Calculated properties

With HSE06 ΔSCF on r2SCAN+rVV10 geometries, we obtain for an N atom (bonded to 2 C and Al, and to Si of the surface; one of 2 alike) of intact adsorbed Al(NMe2)3 on bare Si(100), with buckled dimers (p(2×2)) (coverage 0.85 per nm²) (remark: its lab check passed, but had no case like this) an E_B(N 1s) (adsorbate-free surface E_vac = 0, calibrated to one experimental line) of 404.68 eV. With PBEsol, we obtain for Mg/Nb co-substituted GaN in the layered hexagonal phase, kept flat, with cation-site fractions of 4.17% and 2.08%, respectively (stress-free, one quasi-random Ga45Mg2NbN48 cell) (remark: not checked against measurements) a unit-cell parameter a of 3.322 Å and a lattice parameter c of 4.704 Å. Calculations on the asymmetric 21.8° grain boundary (1 -5 3)/(1 -17 5) (Σ21) in fcc Ir with r2SCAN yield an excess volume divided by interface area, δV of 0.31 Å and a shortest Ir-Ir contact of 2.41 Å. With transition-state theory on optB88-vdW//r2SCAN+rVV10, we obtain for the reaction OH* + pyrrole → NC4H4* + H2O on a-SiO₂ with an OH site density of 4.1 sites/nm² (1.45 nm² cell, gas at 10 Pa) (remark: r2SCAN+rVV10 missed its lab check on sticking probabilities; an approximate top, which may be no true saddle; one patch of a glass that a learned potential made; the adsorbed and transition states count from slightly different forms of the surface; the slab has a lower form) a log10 of the net rate per site in s⁻¹ at 150 °C, ignoring competing reactions of -8.4, a log10 of the net rate per site in s⁻¹ at 250 °C, ignoring competing reactions of -6.8, a log10 of the net rate per site in s⁻¹ at 350 °C, ignoring competing reactions of -5.7 and a log10 of the net rate per site in s⁻¹ at 450 °C, ignoring competing reactions of -5.0. Calculations on Al_3/θ-TaN(0001)-Ta (clean surface, Ta-terminated) (lowest flat-lying form) with PBEsol yield a r_min(Al-Al) within the cluster of 2.68 Å, a shortest distance to a surface Ta atom of 2.73 Å, a net Bader charge of the cluster of 0.12 e, a sum of the Hirshfeld spin moments of the cluster atoms of 0.0 Bohr magnetons and an E_adh (vs. isolated cluster at its as-adsorbed geometry, positive if bound) of 9.14 eV. Calculations on the N-transfer step from adsorbed HCN to the Co(0001) surface, HCN* → CH* + N* with r2SCAN+rVV10//rev-vdW-DF2 (remark: the same calculation in rev-vdW-DF2 missed its lab check) yield a forward activation barrier from the adsorbed reactant of 1.70 eV and a transition-state energy referenced to the vapour-phase reactant of -0.38 eV. With RPBE, we obtain for an isolated molybdenum adatom on the (110) surface of copper subjected to 3% tensile biaxial strain (remark: the same calculation in r2SCAN+rVV10 missed its lab check on metal adatoms; the adatom is metastable, as it's lower once it enters or rearranges the surface) a ΔE_ads from the free atom (negative = exothermic) of -2.648 eV. Calculations on the aqueous SiH₃-NHSiH₃ + H₃O⁺ reaction (acid hydrolysis of the Si–N bond, cluster model of hydrogen-rich nitride or polysilazane) (3 further explicit waters, etchant at 1 mol/L, associative path) with DLPNO-CCSD(T)/CBS//B3LYP-D4 plus ωB97M-V/SMD solvation (remark: this method missed its lab check) yield a ΔG_RC relative to isolated reactants (T = 25 °C) of 30.0 kJ mol⁻¹, a Gibbs free energy change for forming the intermediate adduct from the separated reactants at 25 °C of 12.5 kJ mol⁻¹ and a product-complex free energy at 25 °C, referenced to the free reactants of -26.6 kJ mol⁻¹. With optB88-vdW//rev-vdW-DF2, we obtain for the surface reaction CH₃C(C)CO_ads → CH₃CC_ads + CO_ads over Ru(0001) (remark: not checked against measurements) a reaction energy with each species adsorbed separately of -0.50 eV. Calculations on SiH2OC(CF3)(CHC(CF3)(O)) adsorbed on Rh(211) with RPBE//rev-vdW-DF2 (remark: the same calculation in rev-vdW-DF2 missed its lab check; some starts fell apart, so it may be short-lived) yield a formation energy relative to H₂O(g), CH₄(g), SiH₄(g), HF(g) and H₂(g) of 10.57 eV. Calculations on Ti(0001)-supported Al4 cluster (lowest flat-lying form) with PBEsol (remark: the program warned about an electronic state; the slab's magnetism may be an artefact) yield a r_min(Al-Al) within the cluster of 2.69 Å, a shortest distance to a surface Ti atom of 2.59 Å, a sum of the Hirshfeld spin moments of the cluster atoms of 0.0 Bohr magnetons and an E_adh (vs. isolated cluster at its as-adsorbed geometry, positive if bound) of 10.84 eV. Calculations on the gas-phase ion-pair formation e⁻ + C2F5I → CF3CFI⁺ + F⁻ + e⁻ (parent molecule: pentafluoroiodoethane) with r2SCAN-D4//ωB97X-D3(BJ) (remark: not checked against measurements) yield a thermodynamic threshold (T = 0 K) of 10.06 eV. With transition-state theory with Eckart tunneling on PBE0-D3(BJ)//ωB97X-D3(BJ), we obtain for the gas-phase reaction HCl + SiH3OSiOSiH3 → SiHCl(OSiH3)2 (second reactant: a molecular model of a twofold Si, which is a silylene; surface modeled: silica) (remark: not checked against measurements) a log10 k_HPL at 100 °C (k in cm³/molecule/s) of -17.0, a log10 k_HPL at 200 °C (k in cm³/molecule/s) of -16.2, a log10 k_HPL at 300 °C (k in cm³/molecule/s) of -15.6 and a log10 k_HPL at 400 °C (k in cm³/molecule/s) of -15.2. Calculations on one molybdenum atom adsorbed on a graphene sheet with r2SCAN+rVV10 (remark: this method missed its lab check on barriers; functionals disagree on its spin) yield a hopping diffusion barrier E_hop along the lowest-barrier direction of 0.009 eV. Calculations on gaseous CoHCl2⁺ (quartet, rearranged, cation of: dichlorohydridocobalt) with ωB97X-D3(BJ) yield a stockholder (Hirshfeld) charge on Co of 0.68 e, a stockholder (Hirshfeld) charge on H of 0.21 e, a least positive Hirshfeld partial charge among the chlorine atoms of -0.07 e, a Hirshfeld charge of the most positive chlorine atom of 0.19 e, a spin population (Hirshfeld) of the cobalt atom of 2.74 and a spin population (Hirshfeld) of the hydrogen atom of 0.00. Calculations on WF₆ on hydroxyl-covered wurtzite ZnO (101̄0) with μ1-OH, bridging OH and H₂O densities of 3.0, 3.0 and 3.0 nm⁻², respectively (coverage 0.75 per nm², intact) with r2SCAN+rVV10 (remark: a bond of the surface opens) yield a substrate deformation energy E_def,sub of 4.38 eV, an adsorbate contribution to the deformation energy of 4.52 eV, an E_int between the deformed adsorbate and surface of -10.72 eV and a ΔE_c,nl on adsorption (nonlocal dispersion term) of -0.42 eV. With r2SCAN, we obtain for MgAlSi (Pnma) (r2SCAN structure, axes b < a < c) a product of bulk resistivity and electron mean free path for current along a, with constant mean free path of 38.6 ×10⁻¹⁶ Ω m², a product of bulk resistivity and electron mean free path for current along b, with constant mean free path of 10.0 ×10⁻¹⁶ Ω m², a ρ₀λ product along c (constant mean free path approximation) of 12.9 ×10⁻¹⁶ Ω m² and a ρ·λ (constant-MFP model, with ρ taken as 3/Tr σ) of 14.8 ×10⁻¹⁶ Ω m². Calculations on the reaction SiMe3(NMe2) → SiMe3* + NMe2* (SiMe3(NMe2) = (dimethylamino)trimethylsilane) on a-TiO₂ with an OH site density of 4.1 sites/nm² (1.46 nm² cell) with r2SCAN+rVV10 (remark: this method missed its lab check on barriers; one patch of a glass that a learned potential made) yield an activation barrier from the adsorbed state of 0.91 eV and an apparent barrier (transition state vs. separated reactants) of -0.31 eV. Calculations on MoCl₅(ads) on Cl-precovered Mo(110) with an Cl areal density of 8.0 × 10^14 cm⁻² (1.12 nm² cell) with r2SCAN+rVV10//rev-vdW-DF2 (remark: the same calculation in rev-vdW-DF2 missed its lab check on clean surfaces; the layer rearranges into a higher form than its reference, and a lower one may exist; an adsorbed state may be short-lived) yield a chemisorption or physisorption energy (negative if bound) of -1.60 eV. Calculations on an O vacancy holding one H (charge 0; as H on metal; the missing O was bonded to 3 In and 1 Ga; nearest metals In at 1.9 Å, Zn at 2.1 Å, In at 2.3 Å, Ga at 3.0 Å and Ga at 3.5 Å) in underdense amorphous InGaZnO₄ of density 5.53 g/cm³ with HSE06 on r2SCAN geometries (remark: not checked against measurements; a learned potential made the glass; this form is never the stable one in HSE06) yield an rms width of the whole ESR spectrum from In, Ga and H hyperfine coupling of 435.0 mT, a root-mean-square width of the entire electron spin resonance spectrum arising from indium, gallium and hydrogen hyperfine interactions (neglecting the nucleus that broadens it most) of 59.5 mT and a spin participation ratio (as a fraction of a cell of about 170 atoms) of 0.037. With r2SCAN-D4/SMD//B3LYP-D4, we obtain for H₂F₃⁻ attack on Si(OSiH₃)₃–H (molecular model of native silicon oxide) in water with rupture of the Si–H bond (3 further explicit waters, etchant at 1 mol/L, an alternative to the lowest path found, associative path) (remark: this method missed its lab check) a maximum Gibbs energy rise from the reactants or any minimum to a later transition state at 25 °C of 60.4 kJ mol⁻¹. With B2GP-PLYP-D3(BJ)//ωB97X-D3(BJ), we obtain for the gas-phase dissociative electron attachment e⁻ + Rh(EtCp)(CO) → Rh(CO)⁻ + EtCp (remark: not checked against measurements; a ground state's spin is unsure) a thermodynamic threshold (T = 0 K) of 1.68 eV. With RPBE//rev-vdW-DF2, we obtain for CHCHCCHCH(ads) → CHCHC(ads) + C₂H₂(ads) on PtSi(011) with Si termination, axes b < a < c a forward activation barrier from the adsorbed reactant of 2.75 eV. Calculations on tetragonal P42/nmc ZrO₂ with Ga and Ta substituting 3.12% and 3.12% of the cations, respectively (stress-free, one quasi-random Zr30GaTaO64 cell) with HSE06 (remark: not checked against measurements) yield a calculated band gap (counting any defect levels) of 5.64 eV. Calculations on Ce-doped tetragonal ZrO₂ (P42/nmc) with 6.25% of the cation sites substituted (clamped to the polar phase's (111) plane at +1% biaxial strain, in its own lowest orientation, one quasi-random Zr30Ce2O64 cell) with LDA (remark: not checked against measurements) yield a calculated band gap (counting any defect levels) of 2.49 eV. Calculations on scission of CH₂OH* into CHOH* and H* on Si-terminated MnP-type RhSi(011) (cell axes ordered b < a < c) with rev-vdW-DF2 yield a carbon-hydrogen distance in the activated complex (bond being broken) of 1.90 Å, a transition-state imaginary-mode wavenumber with immobile slab atoms, sign dropped of 353 cm⁻¹, a net atomic Bader charges summed over the adsorbate in the transition state of -0.50 e and a ZPE(TS) − ZPE(reactant state) of -0.16 eV. Calculations on Si-terminated fluorite CoSi2(111) with a flat, clean surface (cut with its top layer 0.77 Å above the next (Co) layer, 147 Å² surface cell) with LAK + Boltzmann transport (remark: the same calculation in r2SCAN missed its lab check on pure metals) yield a 1 − p, with p the Fuchs specularity parameter (0 for specular reflection) of 0.298, a slope of film resistivity versus inverse thickness per surface, thick-film limit of 5.68 μΩ cm nm, a surface diffuseness 1 − p of the unrelaxed structure (0 = fully specular) of 0.299 and a surface-scattering contribution to the resistivity–thickness product per surface, thick-film limit, for fully diffuse scattering (p = 0) of 19.05 μΩ cm nm. Calculations on the surface reaction CH₃CHC(a) → CH₂CHC(a) + H(a) on the Si termination of hexagonal MoSi₂(101̄1) with r2SCAN+rVV10//rev-vdW-DF2 (remark: the same calculation in rev-vdW-DF2 missed its lab check; the surface itself rearranges) yield a forward activation barrier from the adsorbed reactant of 1.47 eV. With DD-PBE0, we obtain for interstitial F in amorphous In-Ga-Zn-O with an In:Ga:Zn atomic ratio of 5:1:3 (at a site where it rests at charge -1 as a fluoride ion, with F bonded to In at 2.12 Å, Zn at 2.12 Å, Fermi level at the conduction band minimum, against ½F2) (remark: a learned potential made the glass; not checked against measurements; one site in one model) an E_form, charge state -1 of -3.77 eV. With transition-state theory on r2SCAN+rVV10, we obtain for tricarbonyl(trimethylenemethane)ruthenium adsorbed on a full inhibitor layer of butylphosphonic acid (bound by BuPO3H2 → PC4H10O3* + ½ H2; 5.6 per nm²), less one molecule per cell, on bare TiN(100) (1.78 nm² cell, gas at 10 Pa) (remark: not checked against measurements; with estimated vibrations) a log10(θ) at adsorption-desorption equilibrium for the intact molecule, 250 °C, reactions ignored of -9.3. With r2SCAN, we obtain for substitutional Sn on the B site at the (111) intrinsic stacking fault in BN (F4̄3m) (charge +1) (remark: not checked against measurements) a dopant segregation energy at the site closest to the fault plane, taken from the side of the polar fault with the lower dopant energy, negative values meaning segregation is favored of -0.500 eV. Calculations on Zn-substituted polar orthorhombic ZrO₂ with Zn on 3.12% of cation sites and 1.56% of the O sites vacant to compensate it ((001) film at -2% biaxial strain, one quasi-random Zr31ZnO63 cell) with r2SCAN (remark: not checked against measurements) yield a unit-cell parameter a of 5.174 Å, a b-axis length of 4.968 Å and a lattice parameter c of 5.175 Å.